Computed values

With r2SCAN on HSE06 geometries, we obtain for the v_O-F_O associate in monoclinic zirconium dioxide (charge 0, spin 1/2, on the O site with 4 Zr at a mean 2.21 Å and the O site with 3 Zr at a mean 2.09 Å, about C1 symmetry, nucleus: Zr with 6 O at 2.04 to 2.31 Å, 3.33 Å from the atom with the most spin) (remark: not checked against measurements) a quadrupolar coupling constant of ⁹¹Zr of -22.8 MHz.